At the optB88-vdW//rev-vdW-DF2 level, breakdown of NH₂NH already adsorbed on ruthenium (10-15) into NH₂* and NH* (remark: the same calculation in rev-vdW-DF2 missed its lab check) shows an activation barrier from the adsorbed reactant of 0.55 eV.

According to rev-vdW-DF2, the dissociation of adsorbed Si₃H₈ into adsorbed SiH₃SiHSiH₃ and H on O-covered, Si-terminated tetragonal MoSi₂(112) (12.1 O nm⁻²) (cell cross-section 1.24 nm^2) (remark: this method missed its lab check on clean surfaces' barriers; the surface itself rearranges; the layer has a lower arrangement that the search missed; may include a further rebuilding of the surface) has an activation barrier from the adsorbed reactant of 1.23 eV and a reverse activation barrier from the separately adsorbed products of 1.58 eV.

According to r²SCAN+rVV10//rev-vdW-DF2, the elementary step SiCl₂CH₂CHCH₂* → SiClCH₂CHCH₂* + Cl* on the Si-terminated (011) surface of PtSi (axes b < a < c) (remark: the same calculation in rev-vdW-DF2 missed its lab check) has an activation barrier from the adsorbed reactant of 0.08 eV.

According to optB88-vdW//rev-vdW-DF2, the reaction Ti(CH3)Cl* → TiCl* + CH3* on Si-terminated C49-TiSi2(021) (axes a < c < b) (remark: the same calculation in rev-vdW-DF2 missed its lab check; the barrier may be too low, as DFT didn't follow the whole path) has an activation barrier from the adsorbed reactant of 0.07 eV.

According to optB88-vdW//rev-vdW-DF2, the reaction Mo((CH3)3CN)2* → Mo(CH3C(CH2)(CH3)N)((CH3)3CN)* + H* on Mo(321) (remark: the same calculation in rev-vdW-DF2 missed its lab check) has an activation barrier from the adsorbed reactant of 0.55 eV.

According to RPBE//rev-vdW-DF2, breakdown of CHCCHCHC already adsorbed on rhodium (111) into CCHCHC* and CH* has an activation barrier from the adsorbed reactant of 0.88 eV.

According to RPBE//rev-vdW-DF2, the reaction OSiO* → SiO* + O* on Ru/Si-terminated CsCl-type RuSi(110) (remark: the surface itself rearranges; a pose that displaces a surface atom is lower) has an activation barrier from the adsorbed reactant of 1.35 eV.

According to r²SCAN+rVV10//rev-vdW-DF2, the reaction CH3C(N)NC(CH2)CH2* → CH2C(CH2)NC(CH2)N* + H* on Ni-terminated δ-Ni2Si(100) (axes b < a < c) (remark: the same calculation in rev-vdW-DF2 missed its lab check) has an activation barrier from the adsorbed reactant of 1.18 eV.

At the optB88-vdW//rev-vdW-DF2 level, the reaction CCHCH2CC* → CCH2CHC* + C* on Ir(111) (remark: the same calculation in rev-vdW-DF2 missed its lab check) shows an activation barrier from the adsorbed reactant of 1.25 eV.

According to RPBE//rev-vdW-DF2, the conversion of adsorbed Ti(NH)I₃ to adsorbed Ti(HI)NI₂ on the N/Ti-terminated TiN(100) surface has an activation barrier from the adsorbed reactant of 2.47 eV.

At the rev-vdW-DF2 level, the reaction CH3CH* → CH3* + CH* on Si-terminated NbSi2(10-12) (remark: this method missed its lab check) shows an activation barrier from the adsorbed reactant of 1.77 eV.

At the optB88-vdW//rev-vdW-DF2 level, the reaction Al(dmap)(CH3)2* → Al(CH3)2* + dmap* on Al/Ni-terminated NiAl(110) (dmap: 1-dimethylamino-2-propoxide) (remark: the same calculation in rev-vdW-DF2 missed its lab check; DFT didn't follow the whole path) shows an activation barrier from the adsorbed reactant of 1.33 eV and an energy of the transition state relative to the gas-phase reactant of -0.24 eV.

According to optB88-vdW//rev-vdW-DF2, breakdown of CHCHC(CHC)CHC already adsorbed on nickel (111) into CCHCCHC* and C₂H₂* (remark: the same calculation in rev-vdW-DF2 missed its lab check) has an activation barrier from the adsorbed reactant of 0.92 eV.

At the RPBE//rev-vdW-DF2 level, the reaction CH3C(CH2)NH2* → CH3C(CH2)NH* + H* on Cu(111) shows an activation barrier from the adsorbed reactant of 1.36 eV and an energy of the transition state relative to the gas-phase reactant of 1.41 eV.

At the RPBE//rev-vdW-DF2 level, the reaction Al(C₂H₅)F* → AlF* + C₂H₅* on Al-terminated γ-TiAl(110) shows an activation barrier from the adsorbed reactant of 0.53 eV.

At the rev-vdW-DF2 level, the dissociation of Al(N(CH₃)₂)Cl₂* into AlCl₂* and N(CH₃)₂* on Al-terminated Al₃Ta(110) (remark: this method missed its lab check) shows an activation barrier from the adsorbed reactant of 1.14 eV and an energy of the transition state relative to the gas-phase reactant of -1.60 eV.

According to r²SCAN+rVV10//rev-vdW-DF2, the surface reaction CHNH₂_ads → CHNH_ads + H_ads on HfN(100), Hf/N termination (remark: the same calculation in rev-vdW-DF2 missed its lab check) has an activation barrier from the adsorbed reactant of 0.61 eV.

According to rev-vdW-DF2, cleavage of chlorine from surface-bound AlClI₂, with AlI₂ and Cl both staying adsorbed, on θ-CuAl₂(001) terminated by aluminum (remark: this method missed its lab check) has an activation barrier from the adsorbed reactant of 0.33 eV and an energy of the transition state relative to the gas-phase reactant of -1.78 eV.

According to RPBE//rev-vdW-DF2, breakdown of Co(CH₂CCH₂)(CO)₃ already adsorbed on cobalt (0001) into Co(CO)₃* and CH₂CCH₂* has an activation barrier from the adsorbed reactant of 0.39 eV.

At the r²SCAN+rVV10//rev-vdW-DF2 level, the surface reaction SiCl₃F_ads → SiCl₃_ads + F_ads on CoSi(100), Co/Si termination (remark: the same calculation in rev-vdW-DF2 missed its lab check; DFT didn't follow the whole path; the slab's lower magnetic state isn't used) shows an activation barrier from the adsorbed reactant of 0.40 eV and an energy of the transition state relative to the gas-phase reactant of -0.31 eV.

At the RPBE//rev-vdW-DF2 level, the dissociation of adsorbed CH₂NH₂ into adsorbed CH₂NH and H on W(110) shows an activation barrier from the adsorbed reactant of 1.03 eV.

According to r²SCAN+rVV10//rev-vdW-DF2, Al–F bond cleavage in Al(CH₃CH(CH₂)CH₃)F₂* yielding Al(CH₃CH(CH₂)CH₃)F* and F* on the Al/Rh termination of RhAl(110) (remark: the same calculation in rev-vdW-DF2 missed its lab check) has an activation barrier from the adsorbed reactant of 0.71 eV and an energy of the transition state relative to the gas-phase reactant of -1.56 eV.

At the RPBE//rev-vdW-DF2 level, CHCHCHCCH(a) → CHCHCHC(a) + CH(a) at the Si-terminated CoSi₂(111) surface (remark: the surface itself rearranges) shows an activation barrier from the adsorbed reactant of 2.15 eV.